DFT results

When famatinite-type Cu3AsSe4 is calculated with r2SCAN meta-GGA, the density is 5.64 g/cc, the E_compound − E_competing phases is -7 meV/atom, the atomisation energy per atom is 3.28 eV per atom and the electronic DOS g(EF) is 0.24 per eV per atom. Measurements on it find a density of 5.61 g/cm³.

We ran r2SCAN meta-GGA on Pd5SnP (space group P4/mmm) and found that its density is 10.37 g/cc, its E_compound − E_competing phases is -34 meV/atom, its atomisation energy per atom is 4.43 eV per atom and its electronic DOS g(EF) is 0.43 per eV per atom.

When Sr15MgSc32O64 (space group Fmm2) is calculated with r2SCAN meta-GGA, the density is 4.51 g/cc, the E_compound − E_competing phases is 42 meV/atom and the atomisation energy per atom is 6.63 eV per atom.

When Ta16GaBa7O48 (space group Cm, #8) is calculated with B3LYP, the density is 6.76 g/cc and the E_compound − E_competing phases is 36 meV/atom.

When Cu2ZrBr6 (space group C2/m) is calculated with r2SCAN+rVV10, the density is 4.67 g/cc and the atomisation energy per atom is 3.57 eV per atom.

When Ga3SbTe3 (space group Cm, #8) is calculated with r2SCAN+rVV10, the density is 5.55 g/cc, the E_compound − E_competing phases is 36 meV/atom and the atomisation energy per atom is 3.09 eV per atom.

We ran r2SCAN meta-GGA on Al28Zr14C35O (space group R3, #146) (no spin) and found that its density is 4.44 g/cc, its atomisation energy per atom is 6.29 eV per atom and its electronic DOS g(EF) is 0.082 per eV per atom.

When Zn2Pd3Er (space group P63/mmc, #194) is calculated with r2SCAN meta-GGA, the density is 10.27 g/cc, the E_compound − E_competing phases is 5 meV/atom and the electronic DOS g(EF) is 0.46 per eV per atom.

We ran r2SCAN meta-GGA on YHfN2 (space group R-3m) and found that its density is 9.49 g/cc, its E_compound − E_competing phases is 42 meV/atom, its atomisation energy per atom is 6.95 eV per atom and its electronic DOS g(EF) is 0.19 per eV per atom.

When Zr3SrN4 (space group I4/mmm, #139) is calculated with r2SCAN meta-GGA, the density is 6.57 g/cc, the E_compound − E_competing phases is 212 meV/atom, the atomisation energy per atom is 6.31 eV per atom and the electronic DOS g(EF) is 0.26 per eV per atom.

When Fe8AuSe15 (space group P1) is calculated with r2SCAN meta-GGA, the density is 6.45 g/cc, the E_compound − E_competing phases is 145 meV/atom and the atomisation energy per atom is 3.47 eV per atom.

We ran r2SCAN meta-GGA on Pt2Pd3Sb (space group Cmmm, #65) and found that its density is 14.52 g/cc, its E_compound − E_competing phases is 30 meV/atom, its atomisation energy per atom is 4.61 eV per atom and its electronic DOS g(EF) is 0.63 per eV per atom.

We ran r2SCAN meta-GGA on ordered CsSe0.5S0.5 (space group P31m, #157) and found that its density is 3.67 g/cc and its atomisation energy per atom is 2.84 eV per atom.

We ran r2SCAN meta-GGA on Co2BaGe2 (space group I4/mmm, #139) and found that its density is 6.59 g/cc, its E_compound − E_competing phases is 53 meV/atom, its atomisation energy per atom is 4.18 eV per atom and its electronic DOS g(EF) is 0.29 per eV per atom.

We ran r2SCAN meta-GGA on Sr5ZnNb36O96 (space group Pm) and found that its density is 4.97 g/cc, its E_compound − E_competing phases is 20 meV/atom and its atomisation energy per atom is 6.66 eV per atom.

When Sn4Cu8Ca3 (space group P63mc, #186) is calculated with r2SCAN meta-GGA, the density is 6.68 g/cc, the E_compound − E_competing phases is 5 meV/atom, the atomisation energy per atom is 3.66 eV per atom and the electronic DOS g(EF) is 0.37 per eV per atom.

When Lu3Ge4 (space group Cmcm, #63) is calculated with r2SCAN meta-GGA, the density is 9.37 g/cc, the E_compound − E_competing phases is -13 meV/atom, the atomisation energy per atom is 4.84 eV per atom and the electronic DOS g(EF) is 0.25 per eV per atom.

We ran r2SCAN meta-GGA on WBe35Se36 (space group P3m1, #156) and found that its density is 4.42 g/cc, its E_compound − E_competing phases is 77 meV/atom and its atomisation energy per atom is 4.07 eV per atom.

When NZP-type CsZr2P3O12 is calculated with r2SCAN meta-GGA, the density is 3.70 g/cc, the E_compound − E_competing phases is -42 meV/atom and the atomisation energy per atom is 6.10 eV per atom. In the lab, it shows a density of 3.72 g/cm³ (single crystal, directly measured density).

When La2Zn17 (space group R-3m) is calculated with r2SCAN meta-GGA, the density is 7.46 g/cc, the E_compound − E_competing phases is -2 meV/atom, the atomisation energy per atom is 2.03 eV per atom and the electronic DOS g(EF) is 0.21 per eV per atom.

We ran r2SCAN meta-GGA on Ru2Bi2O7 (space group Fd-3m, #227) and found that its density is 8.81 g/cc, its E_compound − E_competing phases is 6 meV/atom, its atomisation energy per atom is 4.57 eV per atom and its electronic DOS g(EF) is 0.24 per eV per atom.

When SrCdGeS4 (space group Ama2) is calculated with r2SCAN+rVV10, the density is 3.92 g/cc, the E_compound − E_competing phases is -32 meV/atom and the atomisation energy per atom is 3.98 eV per atom. In the lab, SrCdGeS4 (Ama2) shows a density of 3.908 g/cm³ (orthorhombic, X-ray density).

When Ba2SeO5 (space group I4mm) is calculated with r2SCAN+rVV10, the density is 5.35 g/cc, the E_compound − E_competing phases is 39 meV/atom and the atomisation energy per atom is 4.80 eV per atom.

We ran r2SCAN+rVV10 on tungstenite (WS2) (space group P63/mmc, #194) and found that its density is 7.57 g/cc, its E_compound − E_competing phases is -916 meV/atom and its atomisation energy per atom is 5.77 eV per atom. Measurements on WS2 (P63/mmc) find a density of 7.5 g/cm³ (hexagonal, 298 K) and a cohesive energy of 5.78 eV per atom.

We ran r2SCAN meta-GGA on Ni12FeGe3 (space group P4/mmm, #123) and found that its density is 9.23 g/cc, its E_compound − E_competing phases is 9 meV/atom, its atomisation energy per atom is 4.72 eV per atom and its electronic DOS g(EF) is 0.50 per eV per atom.

We ran r2SCAN+rVV10 on NdCoH6 (space group R-3m) and found that its density is 5.51 g/cc and its E_compound − E_competing phases is -32 meV/atom.

We ran r2SCAN meta-GGA on AlGaMgTe4 (space group I-4, #82) and found that its density is 4.57 g/cc, its E_compound − E_competing phases is 1 meV/atom and its atomisation energy per atom is 3.12 eV per atom.

When TiNiSi-type SnPtLa is calculated with r2SCAN meta-GGA, the density is 10.37 g/cc, the E_compound − E_competing phases is 14 meV/atom, the atomisation energy per atom is 5.44 eV per atom and the electronic DOS g(EF) is 0.67 per eV per atom.

We ran r2SCAN+rVV10 on ZnGaPbBi3 (space group Imm2) and found that its density is 7.84 g/cc, its E_compound − E_competing phases is 118 meV/atom, its atomisation energy per atom is 2.46 eV per atom and its electronic DOS g(EF) is 0.13 per eV per atom.

We ran r2SCAN meta-GGA on Na2Pt3Ga5 (space group Ibam) and found that its density is 8.96 g/cc, its E_compound − E_competing phases is 17 meV/atom, its atomisation energy per atom is 3.90 eV per atom and its electronic DOS g(EF) is 0.32 per eV per atom.

When CsCl-type SrTe is calculated with r2SCAN+rVV10, the density is 5.37 g/cc, the E_compound − E_competing phases is 250 meV/atom and the atomisation energy per atom is 4.01 eV per atom. Measurements on SrTe (Fm-3m) find a cohesive energy of 3.58 eV per atom. Measurements on SrTe (rock-salt, Fm-3m) find a density of 4.83 g/cm³.

We ran r2SCAN meta-GGA on Ruddlesden–Popper TiLaNaO4 and found that its density is 4.91 g/cc and its atomisation energy per atom is 6.25 eV per atom.